With r²SCAN, we obtain for stannite CuZn2GaSe4 [I-42m] an energy of formation of -0.71 eV/atom.
Calculations on LuBiB15C11N15H26Te3 [P1] with HSE yield a computed least direct gap of 1.79 eV.
Calculations on Sc6ZrN7 [I4/mmm] with r²SCAN yield a density of 4.75 g/cm³, an energy above competing phases of 11 meV/atom, a cohesive energy of 6.70 eV/atom and a states at Fermi level of 0.11 per eV per atom.
In the lab, YB4 (P4/mbm) shows a resistivity of 28.5 μΩ cm. With r²SCAN, we obtain for YB4 [P4/mbm] a phonon-limited resistivity at 300 K of 18.0 μΩ cm.